| Crystal | Space group | Case | Theory | Mean atomic volume [A^3/atom] |
|---|---|---|---|---|
| Cu2CdSe6 (copper cadmium selenide) | Pmn2_1 | treated as non-magnetic | r²SCAN | 22 |